Calculated properties

Compound; Case; Theory; Remark; Distance of the Fermi level below the top of the valence band when as many holes are added to the undoped host's rigid bands [eV]; DOS at the Fermi level in the rigid-band approximation (undoped host, same hole density) [per eV per cm³]
GaAs (F-43m) with Zn on 3.12% of the Ga sites (6.9×10²⁰ cm⁻³); periodic array of neutral dopants, at the undoped r2SCAN lattice, no spin-orbit coupling; r²SCAN; not checked against measurements; 0.225; 4.7e+21